Calculated properties

compound & space group & case & method & quadrupole coupling eQVzz/h of ²⁵Mg [MHz] & net spin on the atom (in its Voronoi cell) [electrons] \\
\hline
periclase (magnesia) & - & vacant oxygen site neighboring magnesium-site boron (Va$_{\mathrm{O}}$–B$_{\mathrm{Mg}}$), charge +2, spin 1/2, about Cs symmetry, nucleus: Mg with 5 O at 2.03 to 2.10 Å, with the most spin & r2SCAN on HSE06 geometries & 3.96 & 0.157 \\
wurtzite AlN & P63mc & Mg on Al's site next to Mg on Al's site, charge 0, spin 1, about Cs symmetry, nucleus: Mg with 4 N at 1.97 to 2.29 Å, part of the defect, 2.02 Å from the atom with the most spin & r2SCAN on HSE06 geometries & 21.2 & 0.026 \\
cubic diamond (carbon) & - & substitutional oxygen neighboring substitutional magnesium (O$_{\mathrm{C}}$–Mg$_{\mathrm{C}}$), charge -1, spin 1/2, about Cs symmetry, nucleus: Mg with 1 O at 1.75 Å and 10 C at 1.84 to 2.56 Å, part of the defect, 2.55 Å from the atom with the most spin & r2SCAN on HSE06 geometries & 15.3 & 0.007 \\
β-gallium(III) oxide & - & gallium-site magnesium neighboring gallium-site iron (Mg$_{\mathrm{Ga}}$–Fe$_{\mathrm{Ga}}$), charge 0, spin 2, on the Ga site with 6 O at a mean 2.00 Å and the Ga site with 6 O at a mean 2.00 Å, about C1 symmetry, nucleus: Mg with 6 O at 1.99 to 2.16 Å, part of the defect, 3.05 Å from the atom with the most spin & r2SCAN on HSE06 geometries & 7.40 & 0.004 \\